Computed values

Calculations on ScNi4Cu (F-43m, no. 216) with PBEsol yield a density of states within about 0.2 eV of the Fermi level of 1.040 states/eV per atom.
With r²SCAN, we obtain for Ta2Nb4As3Bi3 (Cm) (-1.5% biaxial strain in the (100) plane) a longest distance from Nb to its first shell of neighbours of 2.876 Å and a strain normal to the (100) plane of 1.664 %.
With rVV10, we obtain for C10H14O4Pt (P-1, no. 2) ((001) biaxial strain, ε = -1%) an energy relative to the unstrained cell of 0.190 meV/atom and a mean in-plane stress, positive in tension of -0.326 GPa.
Calculations on SrAg2Al2 (P4/nmm, no. 129) with OFR2 (remark: doubtful) yield a density of states within about 0.2 eV of the Fermi level of 0.503 states/eV per atom.
Calculations on Sn2CrTe6 (C2/m) with rev-vdW-DF2 yield a calculated band gap of 0.0 eV.
With HSE06, we obtain for TiNb2CrN4 (R3m, no. 160) a calculated band gap of 0.0 eV.
With r²SCAN, we obtain for WC-type ZrTe (+1.5% strain applied along the [1-100] axis) an energy relative to the unstrained cell of 1.539 meV/atom and a uniaxial stress, positive in tension of 1.425 GPa.
With optB88-vdW, we obtain for ordered Cu3Si0.5Ge0.5 (Pmm2, no. 25) a density of states within about 0.2 eV of the Fermi level of 0.266 states/eV per atom.